First-principles data

At the r2SCAN+rVV10 shifted to the HSE06 gap level, tetragonal KAlPo2 in I4/mcm, no. 140 shows a calculated optical absorption onset relative to Eg of 0.61 eV, a photon energy at which the direct absorption coefficient reaches 10 μm⁻¹ of 2.84 eV, a direct absorption coefficient at 589 nm of 0.00 per μm and an ideal solar cell efficiency η (thickness L = 0.5 μm, direct absorption) of 9.2 %.
According to r2SCAN+U shifted to the HSE06 gap, triclinic Mn2V3W(PO4)6 in P1, no. 1 has a calculated optical absorption onset relative to Eg of 0.01 eV, a photon energy at which the direct absorption coefficient reaches 10 μm⁻¹ of 4.49 eV, a direct absorption coefficient at 589 nm of 0.00 per μm and an ideal solar cell efficiency η (thickness L = 0.5 μm, direct absorption) of 14.5 %.
According to r2SCAN shifted to the HSE06 gap, orthorhombic CuP3O9 in P212121, no. 19 has a calculated optical absorption onset relative to Eg of 0.01 eV, a photon energy at which the direct absorption coefficient reaches 10 μm⁻¹ of 2.52 eV, a direct absorption coefficient at 589 nm of 0.00 per μm and an ideal solar cell efficiency η (thickness L = 0.5 μm, direct absorption) of 15.8 %.
At the r2SCAN+U shifted to the HSE06 gap level, monoclinic Li2Ni3TeO8 in C2/m, no. 12 shows a calculated optical absorption onset relative to Eg of 0.27 eV, a photon energy at which the direct absorption coefficient reaches 10 μm⁻¹ of 2.25 eV, a direct absorption coefficient at 589 nm of 3.7 per μm and an ideal solar cell efficiency η (thickness L = 0.5 μm, direct absorption) of 17.7 %.
According to r2SCAN shifted to the HSE06 gap + SOC, monoclinic PoBr in C2/m, no. 12 has a calculated optical absorption onset relative to Eg of 0.19 eV, a photon energy at which the direct absorption coefficient reaches 10 μm⁻¹ of 1.32 eV, a direct absorption coefficient at 589 nm of 29 per μm and an ideal solar cell efficiency η (thickness L = 0.5 μm, direct absorption) of 23.9 %.
At the r2SCAN+U+rVV10 shifted to the HSE06 gap level, LiVI4 in P-1 shows a calculated optical absorption onset relative to Eg of 0.29 eV, a photon energy at which the direct absorption coefficient reaches 10 μm⁻¹ of 1.78 eV, a direct absorption coefficient at 589 nm of 8.1 per μm and an ideal solar cell efficiency η (thickness L = 0.5 μm, direct absorption) of 23.3 %.
According to r2SCAN+rVV10 shifted to the HSE06 gap, BaLaAuTe3 in Pnma has a calculated optical absorption onset relative to Eg of 0.52 eV, a photon energy at which the direct absorption coefficient reaches 10 μm⁻¹ of 2.59 eV, a direct absorption coefficient at 589 nm of 3.0 per μm and an ideal solar cell efficiency η (thickness L = 0.5 μm, direct absorption) of 18.2 %.
At the r2SCAN shifted to the HSE06 gap level, RuW2Se4 in P-1 shows a calculated optical absorption onset relative to Eg of 0.04 eV, a photon energy at which the direct absorption coefficient reaches 10 μm⁻¹ of 1.58 eV, a direct absorption coefficient at 589 nm of 25 per μm and an ideal solar cell efficiency η (thickness L = 0.5 μm, direct absorption) of 30.9 %.